First-principles data

We ran RPBE ΔSCF on r²SCAN+rVV10 geometries on a surface Ru atom (bonded to 6 Al and 4 Ru, and to Cl of the adsorbate; level with the adsorbate-free surface's top heavy atom; one of 3 alike) beside reacted SnCl4 (split into Cl2Sn (on Ru) and 2 × Cl (on Al and Ru)) on pristine RuAl(110) (adsorbed at an areal density of 1.00/nm²) (remark: its lab check passed, but had no case like this; other products may be lower) and found that its Ru 3d5/2 binding energy shift relative to the substrate peak is -0.03 eV.